DFT results

Formula  Theory  Remark  Binding energy of the free neutral atom to the sheet (positive if bound) [eV]
Y adatom on a freestanding 2H-WS2 monolayer  HSE06  the same atoms are lower as another defect; not checked against measurements  1.35